Crystal  Symmetry  System  Method  Remark  Result
CaPt7Bi2P2  I4/mmm  Ni substituting for Pt (12-fold site), 1 in 14  HSEsol  -  electronic density of states near the Fermi level (within about 0.4 eV) 0.292 states/eV per atom
Sc5Ti3As8  Cm  -  BEEF-vdW  doubtful: it includes the strain energy of another functional's geometry  ΔH$_f$ -1.10 eV/atom
CaTlSCl  R3m  sheet, 1 layer  HSE06 hybrid DFT  doubtful: it includes the strain energy of another functional's geometry  ΔH$_f$ -1.65 eV/atom
Ta$_2$O$_5$  Cmmm  neutral point defect Ti$_{\mathrm{i}}$, 28-atom supercell, elemental reference states  vdW-DF3-opt1  doubtful: it includes the strain energy of another functional's geometry  energy of formation 0.25 eV
BiSrCs(101) slab  P4/nmm  9.6 Å thick layer  r2SCAN meta-GGA  -  electron affinity (EA) 1.58 eV
Pt$_3$Nb  I4/mmm  neutral point defect B$_{\mathrm{i}}$, periodic cell with 36 atoms  BEEF-vdW  -  electronic density of states near the Fermi level (within about 0.4 eV) 0.575 states/eV per atom
CoCeSb$_2$(101) slab  P4/nmm  7.8 Å thick layer  r2SCAN+SOC  doubtful: it includes the strain energy of another functional's geometry  E$_{surf}$ 0.84 J/m²
rock-salt PbSe  Fm-3m  Na substituting for Pb, 1 in 16  PET-MAD-S 1.6 (machine-learned potential)  -  ΔE$_{sub}$ -1.20 eV
Ir$_2$BaBAs(100) slab  I4mm  9.9 Å thick layer  r2SCAN+SOC  -  E$_{vac}$ − E$_F$ 3.68 eV
Pd$_7$Mn$_3$  C2/m  -  DFT (PBEsol)  not the ground state; without LO-TO splitting  highest phonon wavenumber at q = 0 (without LO–TO splitting) 232 1/cm
Ni$_2$PtRu$_3$(100) slab  Pmma  3.7 Å thick layer  PET-OMat-S (machine-learned potential)  -  E$_{surf}$ 2.28 J/m²
CrTiMn$_2$Te$_6$  R3  neutral point defect V$_{\mathrm{Te}}$ (site 2 of 2), 30-atom supercell, elemental reference states  r2SCAN meta-GGA  -  energy of formation 1.46 eV
NbSeTe  R3m  sheet, 1 layer  MS-B86bl  doubtful: it includes the strain energy of another functional's geometry  ΔH$_f$ -0.65 eV/atom
Zn$_5$Ag  P$\bar{6}$2m  neutral point defect B$_{\mathrm{i}}$, periodic cell with 36 atoms  DFT (PBEsol)  -  electronic density of states near the Fermi level (within about 0.4 eV) 0.220 states/eV per atom
InCuAg$_4$(110) slab  P4/mmm  8.4 Å thick layer  r2SCAN+D3(BJ)  -  E$_{surf}$ 1.25 J/m²
ordered SnS$_{1.6}$Se$_{0.4}$  P$\bar{3}$m1  point defect Ge$_{\mathrm{Sn}}$ (site 1 of 3), on 1 of 15 sublattice sites  PET-OMat-S (machine-learned potential)  doubtful: it includes the strain energy of another functional's geometry  ΔE$_{sub}$ 0.80 eV
Cd4ZnSe2Te3  R3m  -  Stillinger-Weber (force field)  -  minimum optical phonon frequency ω$_{min}$ at the Γ point (imaginary modes negative) 33.59 1/cm
NiSO4  Cmcm  neutral Ni interstitial, 36-atom cell  M06-2X  not the ground state  M$_{tot}$ per cell 12 Bohr magnetons; highest spin magnetic moment among all atomic sites 1.817 Bohr magnetons
SnAl$_2$HgO$_6$  R$\bar{3}$  -  HSE06 hybrid DFT  -  electron effective mass 0.34 m_e
In$_{10}$ReMnLa$_2$  I4/mmm  -  DFT (PBEsol)  -  cell volume per atom 24.1 Å^3/atom
Sn$_3$Ti$_5$O  P6$_3$/mcm  -  SG4  -  electronic density of states near the Fermi level (within about 0.4 eV) 0.718 states/eV per atom
Ru$_2$ZrBa$_3$O$_9$  P6$_3$/mmc  -  HSE06 hybrid DFT  -  electronic density of states near the Fermi level (within about 0.4 eV) 0.328 states/eV per atom
Zr$_4$CO  Pnc2  neutral point defect Zr$_{\mathrm{i}}$, 24-atom supercell, elemental reference states  optPBE-vdW  doubtful: it includes the strain energy of another functional's geometry  energy of formation 5.09 eV
Rh$_3$RuCa$_2$Si$_4$  P$\bar{4}$m2  point defect Au$_{\mathrm{Rh}}$ (site 2 of 3), on 1 of 12 sublattice sites  r2SCAN meta-GGA  -  ΔE$_{sub}$ 1.80 eV